Computed values

| Formula | Space group | Method | Result |
|---|---|---|---|
| CaPb2Cl6 | No. 136 | r2SCAN+rVV10 | dNN(Ca–Cl) 2.73 Å; dNN(Pb–Cl) 2.87 Å |
| AuIn3Ga3Ge2 | No. 189 | DFT (r2SCAN) | dNN(Ga–Ge) 2.73 Å; dNN(Au–Ga) 2.77 Å; dNN(Au–In) 2.88 Å |
| YInGaSn | No. 47 | DFT (r2SCAN) | dNN(In–Sn) 3.13 Å; dNN(Y–Ga) 3.13 Å |
| CuCm3SnS7 | No. 173 | DFT (r2SCAN) | dNN(Cu–S) 2.22 Å; dNN(Sn–S) 2.38 Å; Cm–S nearest-neighbor distance 2.77 Å |
| NaFe(PO4)F | No. 15 | r2SCAN+U | dNN(P–O) 1.54 Å; dNN(Fe–F) 1.94 Å; dNN(Na–F) 2.16 Å |
| ZrMnCoSi2 | No. 119 | DFT (r2SCAN) | first-neighbor distance r(Si–Si) 2.32 Å; dNN(Co–Si) 2.34 Å; dNN(Mn–Si) 2.34 Å; dNN(Zr–Si) 2.89 Å |
| Cs2MgI3Br | No. 71 | r2SCAN+rVV10 | dNN(Mg–Br) 2.70 Å; dNN(Mg–I) 2.90 Å; dNN(Cs–I) 3.79 Å |
| MnPaAsO6 | No. 163 | r2SCAN+U | dNN(As–O) 1.85 Å; dNN(Pa–O) 2.19 Å; dNN(Mn–O) 2.25 Å |
| K3Po2S | No. 189 | r2SCAN+rVV10 | first-neighbor distance r(S–S) 2.15 Å; dNN(K–S) 3.13 Å; first-neighbor distance r(Po–Po) 3.17 Å |
| Ba2Ca2Sb2Se | No. 139 | r2SCAN+rVV10 | dNN(Ca–Se) 2.67 Å; dNN(Ba–Se) 3.19 Å; dNN(Ca–Sb) 3.50 Å |
| Cu3MgV4O14 | No. 1 | r2SCAN+U | dNN(V–O) 1.64 Å; dNN(Cu–O) 1.92 Å; dNN(Mg–O) 1.99 Å |
| HfCoSi | No. 129 | DFT (r2SCAN) | dNN(Co–Si) 2.31 Å; dNN(Hf–Si) 2.72 Å |
| Ni2In-type MnFeGe | - | DFT (r2SCAN) | dNN(Mn–Ge) 2.45 Å; first-neighbor distance r(Fe–Fe) 2.54 Å |
| La2CoO5 | No. 1 | r2SCAN+U | dNN(Co–O) 1.75 Å; dNN(La–O) 2.37 Å |
| Sc8P3NSe4 | R-3m | DFT (r2SCAN) | dNN(Sc–N) 2.39 Å; dNN(Sc–P) 2.56 Å; dNN(Sc–Se) 2.74 Å |
| Ba2IrGe2 | No. 12 | DFT (r2SCAN) | dNN(Ir–Ge) 2.44 Å; dNN(Ba–Ge) 3.25 Å |
| CsRbY2Se4 | No. 187 | r2SCAN+rVV10 | dNN(Y–Se) 2.88 Å; dNN(Rb–Se) 3.40 Å; dNN(Cs–Se) 3.55 Å |
| K2Mg5Pb3 | No. 139 | DFT (r2SCAN) | dNN(Mg–Pb) 2.93 Å; first-neighbor distance r(Mg–Mg) 3.14 Å; dNN(K–Pb) 3.76 Å |
| Sc2Ag4In3 | No. 164 | DFT (r2SCAN) | dNN(Ag–In) 2.86 Å; dNN(Sc–Ag) 2.86 Å |
| Ca8Bi5I | No. 82 | r2SCAN+rVV10 | dNN(Ca–Bi) 3.15 Å; dNN(Ca–I) 3.33 Å |
| ScZr12In3 | No. 123 | DFT (r2SCAN) | first-neighbor distance r(Zr–Zr) 3.14 Å; dNN(Zr–In) 3.16 Å; dNN(Sc–Zr) 3.17 Å |
| Tl3AlCl6 | Cmc21 | r2SCAN+rVV10 | dNN(Al–Cl) 2.13 Å; dNN(Tl–Cl) 2.88 Å |
| NpMo2O6 | No. 136 | r2SCAN+U | dNN(Mo–O) 2.09 Å; dNN(Np–O) 2.12 Å |
| CsGa2Bi2 | No. 139 | r2SCAN+rVV10 | dNN(Ga–Bi) 2.87 Å; dNN(Cs–Bi) 4.00 Å |